| formula | system | functional | remark | result |
|---|---|---|---|---|
| reaction Cu(dmap)* → Cu(CH3N(CH2)CH2CH(CH3)O)* + H* on Al/Cu-terminated θ-CuAl2(101) | dmap: 1-dimethylamino-2-propoxide | rev-vdW-DF2 | - | C-H distance in the transition state (breaking bond) 2.04 Å; magnitude of the transition state's imaginary frequency (rigid slab) 127 cm-1; net Bader charge on the adsorbate in the transition state -1.53 e; zero-point correction to the forward barrier -0.20 eV |
| bond-breaking step CH3CH2OH* → CH2CH2OH* + hydrogen adatom on molybdenum (110) with a preadsorbed N(CH3)2 density of 4.5 nm⁻² | 1.12 nm² cell | rev-vdW-DF2 | the layer rearranges into a higher form than its reference, and a lower one may exist | C-H distance in the transition state (breaking bond) 1.53 Å; magnitude of the transition state's imaginary frequency (rigid slab) 1085 cm-1; net Bader charge on the adsorbate in the transition state -0.41 e; zero-point correction to the forward barrier -0.17 eV |
| reaction CoCp2* → Co(cyclo[CCHCHCHCH])(Cp)* + H* on Co/Si-terminated CoSi(100) precovered with 1.9 (Cp) per nm² | 1.56 nm² cell | rev-vdW-DF2 | - | C-H distance in the transition state (breaking bond) 1.55 Å; magnitude of the transition state's imaginary frequency (rigid slab) 691 cm-1; net Bader charge on the adsorbate in the transition state 0.20 e; zero-point correction to the forward barrier -0.11 eV |
| CH2CF2* dissociation to CHCF2* + H* at the (100) surface of rhodium | - | rev-vdW-DF2 | - | C-H distance in the transition state (breaking bond) 1.62 Å; magnitude of the transition state's imaginary frequency (rigid slab) 794 cm-1; net Bader charge on the adsorbate in the transition state -0.42 e; zero-point correction to the forward barrier -0.15 eV |
| the reaction Hf(N(CH3)2)3(Cp)* → Hf(cyclo[CCHCHCHCH])(N(CH3)2)3* + H* on Si-terminated HfSi(210) (axes b < c < a) | - | rev-vdW-DF2 | - | C-H distance in the transition state (breaking bond) 1.50 Å; magnitude of the transition state's imaginary frequency (rigid slab) 947 cm-1; net Bader charge on the adsorbate in the transition state -0.78 e; zero-point correction to the forward barrier -0.19 eV |
| reaction Ru(dmbd)* → Ru(CH3C(CH)C(CH2)CH3)* + H* on Al/Ru-terminated RuAl(110) | dmbd: 2,3-dimethylbutadiene | rev-vdW-DF2 | the barrier may be too low, as DFT didn't follow the whole path | C-H distance in the transition state (breaking bond) 1.67 Å; magnitude of the transition state's imaginary frequency (rigid slab) 692 cm-1; net Bader charge on the adsorbate in the transition state -0.79 e; zero-point correction to the forward barrier -0.19 eV |
| Pt(CH3)2(CO)2* ⟶ Pt(CH2)(CH3)(CO)2* + H* on a 5.7 nm⁻² I-precovered, Si-terminated PtSi(011) surface (b < a < c) | 1.58 nm² cell | rev-vdW-DF2 | the surface itself rearranges | C-H distance in the transition state (breaking bond) 1.28 Å; magnitude of the transition state's imaginary frequency (rigid slab) 678 cm-1; net Bader charge on the adsorbate in the transition state -0.29 e; zero-point correction to the forward barrier -0.18 eV |
| step in which adsorbed CH2C(O)O and adsorbed O react to give adsorbed CHC(O)O and adsorbed OH on Pt(111) | - | rev-vdW-DF2 | - | C-H distance in the transition state (breaking bond) 1.34 Å; H-O distance in the transition state (forming bond) 1.25 Å; magnitude of the transition state's imaginary frequency (rigid slab) 1292 cm-1; net Bader charge on the adsorbate in the transition state -0.95 e; zero-point correction to the forward barrier -0.16 eV |